First-principles data

monoclinic Pt₃Se₄ [C2/m, No. 12] by DFT (PBEsol) => volume per atom 19.5 Å^3/atom